Computed values

Formula & Space group & System & Functional & Remark & Result \\
\hline
Ge$_3$C$_2$S$_2$ & P3 & +3% biaxial strain in the (0001) plane, other dimensions held & r2SCAN & - & mean distance to the nearest neighbour 1.978 Å; shortest distance from S to its first shell of neighbours 2.210 Å; longest distance from S to its first shell of neighbours 2.355 Å \\
PbSrCrBiSe$_6$ & F-43m & on the lattice of BaSrCrBiSe6 & PBE & - & mean distance to the nearest neighbour 2.748 Å; mean distance from the Pb site to its 12 nearest neighbours 3.727 Å \\
Bi$_2$Te$_2$Se & R3m & +1.6% uniaxial strain along [1-100], other dimensions held & PBE+D3(BJ) & - & mean distance to the nearest neighbour 3.029 Å; shortest distance from Bi to its first shell of neighbours 2.911 Å; longest distance from Bi to its first shell of neighbours 3.284 Å \\
RbKDy2S4 & C2/m & -3% biaxial strain in the (001) plane, other dimensions held & PBE & - & mean distance to the nearest neighbour 2.834 Å; shortest distance from K to its first shell of neighbours 3.133 Å; longest distance from K to its first shell of neighbours 3.237 Å \\
PtZrS$_4$ & - & atomically thin sheet, on the lattice of HfZrS4 & PBEsol & - & mean distance to the nearest neighbour 2.449 Å; height between the outermost atoms 2.948 Å; mean distance from the Pt site to its 6 nearest neighbours 2.401 Å \\
Pb$_2$Si$_2$CGe$_3$ & Cmm2 & on the lattice of Sn2Si2CGe3 & LDA & - & mean distance to the nearest neighbour 2.218 Å \\
WTe2 & - & sheet & r2SCAN & - & mean distance to the nearest neighbour 2.729 Å; height between the outermost atoms 3.588 Å; lattice constant a 3.561 Å; mean distance from the Te site to its 3 nearest neighbours 2.729 Å \\
In$_2$GaP$_2$As & P3m1 & +3% biaxial strain in the (10-10) plane, other dimensions held & PBEsol & - & mean distance to the nearest neighbour 2.533 Å; shortest distance from As to its first shell of neighbours 2.506 Å; longest distance from As to its first shell of neighbours 2.620 Å \\
Co$_2$PdNi$_4$ & R-3m & +2.4% biaxial strain in the (0001) plane, other dimensions held & PBE & - & mean distance to the nearest neighbour 2.507 Å; shortest distance from Co to its first shell of neighbours 2.481 Å; longest distance from Co to its first shell of neighbours 2.692 Å \\
Sb2FeNiS2 & Pm & on the lattice of Nb2FeNiS2 & PBE & doubtful & mean distance to the nearest neighbour 2.188 Å; mean distance from the Sb site to its 8 nearest neighbours 2.770 Å \\
ordered Si$_{0.25}$Ge$_{0.75}$ & P-6m2 & +2% uniaxial strain along [1-100], other dimensions held & PBEsol & - & mean distance to the nearest neighbour 2.431 Å; shortest distance from Ge to its first shell of neighbours 2.437 Å; longest distance from Ge to its first shell of neighbours 2.482 Å \\
Pb$_2$CdS$_3$ & P-3m1 & on the lattice of Pb2ZnS3 & PBE & - & mean distance to the nearest neighbour 2.837 Å; mean distance from the Cd site to its 6 nearest neighbours 2.739 Å \\
Ba$_2$SnZrO$_6$ & P4/mmm & on the lattice of Ba2SnTiO6 & PBE & - & mean distance to the nearest neighbour 2.220 Å; mean distance from the Zr site to its 6 nearest neighbours 2.062 Å \\
Li2MgZrO4 & I-4m2 & +1.6% uniaxial strain along [001], other dimensions held & r2SCAN & - & mean distance to the nearest neighbour 2.098 Å; shortest distance from Li to its first shell of neighbours 2.109 Å; longest distance from Li to its first shell of neighbours 2.413 Å \\
CaCu$_2$Ge$_2$ & I4/mmm & on the lattice of CaCu2Si2 & PBEsol & - & mean distance to the nearest neighbour 2.509 Å; mean distance from the Ge site to its 5 nearest neighbours 2.372 Å \\
Sb2Se2Te & - & sheet, +0.8% biaxial strain in its plane & LDA & - & mean distance to the nearest neighbour 2.885 Å; height between the outermost atoms 6.841 Å; shortest distance from Sb to its first shell of neighbours 2.785 Å; longest distance from Sb to its first shell of neighbours 2.970 Å \\